First-principles data

crystal, space group, theory, mean atomic volume [A^3/atom]
Ge4NbTi, "F222, no. 22", CHGNet 0.3.0 (machine-learned potential), 16.4